r²SCAN run on LaNi2ScSn2 in P-3m1, [11-20]–[0001] shear strain: +2.25% finished: density of states within about 0.2 eV of the Fermi energy = 0.429 states/eV per atom, elastic strain energy = 1.576 meV per atom, shear stress τ = 1.074 GPa
LDA run on Ag3F2H in P-3m1, using the Na3HF2 cell parameters finished: density of states within about 0.2 eV of the Fermi energy = 0.109 states/eV per atom
PBEsol run on PdTa in P4/nmm finished: density of states within about 0.2 eV of the Fermi energy = 0.559 states/eV per atom, average Fermi velocity = 4.745 10⁵ m/s, Voigt–Reuss–Hill shear modulus = 70.45 GPa, aggregate Young's modulus Y (VRH) = 191.6 GPa, C11 = 273.4 GPa, C12 = 239.9 GPa
r²SCAN+rVV10 run on A15 AlMo3 in Pm-3n finished: density of states within about 0.2 eV of the Fermi energy = 0.436 states/eV per atom
WC run on Ag3BaGe in I4mm finished: density of states within about 0.2 eV of the Fermi energy = 0.416 states/eV per atom
PBEsol run on Sc2CoIn in P4/mmm, -1% biaxial strain in the (100) plane finished: density of states within about 0.2 eV of the Fermi energy = 0.518 states/eV per atom, average Fermi velocity = 4.183 10⁵ m/s, DOS spin polarization near E_F = 4.59 %, maximum site-projected spin moment = 0.783 μ_B
rVV10 run on AsGa3Se3Te3 in R3m finished: density of states within about 0.2 eV of the Fermi energy = 0.329 states/eV per atom
r²SCAN+rVV10 run on GeTaTi in I4/mmm finished: density of states within about 0.2 eV of the Fermi energy = 0.493 states/eV per atom
PBEsol run on Co2RhSiY2 in C2/m finished: density of states within about 0.2 eV of the Fermi energy = 0.810 states/eV per atom, Voigt–Reuss–Hill shear modulus = 55.38 GPa, aggregate Young's modulus Y (VRH) = 147.8 GPa, Poisson's ratio (Hill) = 0.334, v_L (polycrystal) = 5.391 km/s, aggregate shear-wave velocity V_S = 2.692 km/s
r²SCAN run on GeSi3Y4 in Cm finished: density of states within about 0.2 eV of the Fermi energy = 0.463 states/eV per atom
HSE06 run on Ge3RuSr in I4mm finished: density of states within about 0.2 eV of the Fermi energy = 0.457 states/eV per atom
HSE06 run on HfNb8Ti in Cmmm, (010) plane strained biaxially by +1.5% finished: density of states within about 0.2 eV of the Fermi energy = 1.139 states/eV per atom
PBEsol run on Co5IrNb2 in Amm2 finished: density of states within about 0.2 eV of the Fermi energy = 0.875 states/eV per atom, Voigt–Reuss–Hill shear modulus = 136.9 GPa, aggregate Young's modulus Y (VRH) = 352.4 GPa, Poisson's ratio (Hill) = 0.286, v_L (polycrystal) = 6.312 km/s, aggregate shear-wave velocity V_S = 3.453 km/s
r²SCAN+SOC run on Ti in Fddd finished: density of states within about 0.2 eV of the Fermi energy = 1.913 states/eV per atom, average Fermi velocity = 2.390 10⁵ m/s
r²SCAN run on Zr2CuSn in P4/mmm, on the lattice of Ti2CuSn finished: density of states within about 0.2 eV of the Fermi energy = 0.780 states/eV per atom, Drude plasma energy ħω_p averaged over directions = 5.348 eV, intraband plasma energy for polarisation parallel to the basal plane = 5.843 eV, Drude plasma frequency for light polarized along c = 4.187 eV, mean ρ_0 × λ over crystal directions = 8.933 10⁻¹⁶ Ω m², (ρλ)_ab = 7.811 10⁻¹⁶ Ω m²
optB86b-vdW run on Ag2HfPt in I4/mmm finished: density of states within about 0.2 eV of the Fermi energy = 0.481 states/eV per atom, average Fermi velocity = 4.003 10⁵ m/s